Simulation summary

Task: estimate the r²SCAN result for orthorhombic Y₃Pt₄Al₄ (Immm, #71).
Answer: mean Bader charge on yttrium atoms 1.76 e, mean Bader charge on platinum atoms -3.03 e and mean Bader charge on aluminum atoms 1.71 e

Task: estimate the r²SCAN result for tetragonal ordered Sr₂.₅Ca₀.₅Zn₂ (P4/mmm, #123).
Answer: mean Bader charge on strontium atoms 1.17 e, mean Bader charge on calcium atoms -0.39 e and mean Bader charge on zinc atoms -1.37 e